We ran GGA-PBEsol on SnGeSi2O8 in #5 and found that its calculated smallest direct gap is 3.376 eV.